First-principles data

crystal, symmetry, theory, result
trigonal SrRuOsO₆, P312, r2SCAN meta-GGA, volumetric mass density 6.32 g/cm3; energy above the lowest-energy combination of other phases -5 meV/atom; E_coh 5.38 eV/atom
monoclinic Na₄Si₅N₈, C2, r2SCAN meta-GGA, V/N 10.9 Å^3/atom
monoclinic Tl₅AsS₄, Cm, DFT (PBEsol), volumetric mass density 7.16 g/cm3
tetragonal KTlTe₂, I4̄, r²SCAN+rVV10, V/N 33.8 Å^3/atom